First-principles data

* KLaCd₂O₄ (space group P4/mmm), under uniaxial strain of +0.5% in the [100] direction: DFT (PBEsol) volume 16.1 Å3/atom
* TaReS4 (space group P-6m2): DFT (PBE) mean density of states in a window of roughly ±0.2 eV centred on EF 0.719 states/eV per atom